Q: What does rev-vdW-DF2 give for the band of the O-H stretch of weakly hydrogen-bonded OH bonded to Si (one mode per cell) at the reacting site before the step O-HfCl3* + iPrOH → O-HfCl2(OiPr)* + HCl (earlier: HfCl4 binds at O-H and loses Cl as HCl) on (101) surface of α-cristobalite SiO2 with 4.9 Q³ silanols/nm² (simulation cell of 1.6 nm²) (remark: such values missed their lab check in r2SCAN+rVV10)?
A: The harmonic wavenumber is 3642 cm-1.

Q: What does PBEsol give for the band of the Si-H stretch of SiH bonded to three Si (4 modes per cell) at the reacting site after the step Si-H* + Ru(EtCp)(dmpd) → Si-Ru(EtCp)* + Hdmpd (dmpd = 2,4-dimethylpentadienyl) on H–Si(100)(2×1) with one Si–H bond per dimer atom (simulation cell of 1.2 nm²) (remark: the product may have lower forms)?
A: The harmonic wavenumber (intensity-weighted mean) is 2069 cm-1.

Task: estimate the r²SCAN+rVV10 result for the band of the Si-Cl stretch of Cl bonded to Hf and Si (mixed with the symmetric Si-Cl stretch of Cl bonded to Si; skeletal bend at Si bonded to three Cl and O; one mode per cell) at the reacting site after the step SiCl4 → SiCl3* + Cl* on bare monoclinic HfO2 (-111) slab (simulation cell of 1.3 nm²) (remark: such values missed their lab check in r2SCAN+rVV10; the product may have lower forms).
Answer: harmonic wavenumber 485 cm-1

Task: estimate the HSE06-D3(BJ) result for the band of the rock of NH2 bonded to Si (3 modes per cell) at the reacting site before the step N-H* + RuCp2 → N-Ru(C5H5)* + CpH on β-Si3N4(0001) functionalized with NH2 at 6.0/nm² and NH at 6.0/nm² (simulation cell of 1.5 nm²) (remark: such values missed their lab check in r2SCAN+rVV10).
Answer: harmonic wavenumber (intensity-weighted mean) 887 cm-1